Calculated properties

| formula | symmetry | method | net spin moment [μB per atom] |
|---|---|---|---|
| TaSbO4 | Cc | r2SCAN+rVV10 | 0.00 |
| HgSiSe3 | I-42d | r2SCAN+rVV10 | 0.00 |